YRu2Zn3 intermetallic (space group No. 191) was studied in OFR2 (remark: doubtful: it includes the strain energy of another functional's geometry), where its ΔEf equals -0.21 eV atom⁻¹. AgAu3Al4O8 (silver gold aluminum oxide) (space group No. 166) was studied in DFT-HSE06, where its ΔEf equals -1.97 eV atom⁻¹. SbSc3Se6 (space group No. 11) was studied in r2SCAN+D3(BJ), where its ΔEf equals -1.51 eV atom⁻¹. Within r2SCAN+SOC, In3GaAs3Sb (space group No. 38) is found to have a ΔEf of -0.35 eV atom⁻¹. Within DFT-r2SCAN, ZnCdHg4S2Se4 (space group Cm) is found to have a ΔEf of -0.42 eV atom⁻¹. Within RPA@r2SCAN, K2NiF4-type Ca2SiO4 (space group No. 139) (remark: doubtful: it includes the strain energy of another functional's geometry) is found to have a ΔEf of -3.21 eV atom⁻¹. Experiment gives Ca2SiO4 (β, P21/c) a formation enthalpy of -2308.5 kJ/mol (298 K). Sr4CoVO8 (strontium cobalt vanadium oxide) (space group No. 59) was studied in PBE+U, where its ΔEf equals -2.72 eV atom⁻¹. Rb2ReF6 (rubidium rhenium fluoride) (space group No. 164) was studied in DFT-PBEsol, where its ΔEf equals -2.48 eV atom⁻¹. Within MACE-MPA-0 (machine-learned potential), Cd3HgSTe3 (space group R3m) is found to have a ΔEf of -0.26 eV atom⁻¹. SnHfS3Te (space group No. 156) was studied in LAK (remark: doubtful: it includes the strain energy of another functional's geometry), where its ΔEf equals -0.97 eV atom⁻¹. MgAu2SnSe4 (magnesium gold tin selenide) (space group No. 82) was studied in PBEsol+SOC, where its ΔEf equals -0.32 eV atom⁻¹. ZrTiS6 (space group P-1) was studied in DFT (LDA) (remark: doubtful: it includes the strain energy of another functional's geometry), where its ΔEf equals -1.35 eV atom⁻¹. Within DFT-PBEsol, K2PdH6 (potassium palladium hydride) (space group No. 225) is found to have a ΔEf of -0.29 eV atom⁻¹. Within DFT-r2SCAN, CsRbIn2Br4 (cesium rubidium indium bromide) (space group No. 1) is found to have a ΔEf of -1.46 eV atom⁻¹. Ru5Ni3 intermetallic (space group No. 229) was studied in DFT-HSE06 (remark: doubtful: it includes the strain energy of another functional's geometry), where its ΔEf equals 0.44 eV atom⁻¹. Within r2SCAN-L, Ga2Ge2Te7 (space group No. 12) (remark: doubtful: it includes the strain energy of another functional's geometry) is found to have a ΔEf of 0.05 eV atom⁻¹.